Calculated properties

tetragonal LaCoBeSi2 in I4mm, no. 107 by r2SCAN meta-GGA => magnetic moment 0.0 μB/atom
orthorhombic ZrSn2 in Fddd, no. 70 by r2SCAN meta-GGA => magnetic moment 0.0 μB/atom
Li2CoRhS4 in P-3m1 by r2SCAN meta-GGA => magnetic moment 0.0 μB/atom
tetragonal BaAuPb3 in P4/nmm, no. 129 by r2SCAN meta-GGA => magnetic moment 0.0 μB/atom
phenacite-type dilithium tungstate by r2SCAN meta-GGA => magnetic moment 0.0 μB/atom
orthorhombic ThIrSb in Pnma, no. 62 by r2SCAN meta-GGA => magnetic moment 0.0 μB/atom
orthorhombic K2TeSe2 in Immm, no. 71 by r2SCAN+rVV10 => magnetic moment 0.0 μB/atom
rocksalt scandium monoantimonide by r2SCAN meta-GGA => magnetic moment 0.0 μB/atom
tetragonal K2MnAuAs in P4/nmm, no. 129 by r2SCAN+rVV10 => magnetic moment 0.0 μB/atom
MoO3 in Cmcm by r2SCAN+rVV10 => magnetic moment 0.0 μB/atom
monoclinic WMo2S6 in Cm, no. 8 by r2SCAN+D4 => magnetic moment 0.0 μB/atom
BaAgGa in P-6m2 by r2SCAN+rVV10 => magnetic moment 0.0 μB/atom
monoclinic Na2HgTiO4 in P2/c, no. 13 by r2SCAN meta-GGA => magnetic moment 0.0 μB/atom
rhombohedral caesium tin chloride in R3c, no. 161 by r2SCAN meta-GGA => magnetic moment 0.0 μB/atom
tetragonal SrLaNi4P4 in P4/nmm, no. 129 by r2SCAN meta-GGA => magnetic moment 0.0 μB/atom
orthorhombic PtCuBe in Cmcm, no. 63 by r2SCAN meta-GGA => magnetic moment 0.0 μB/atom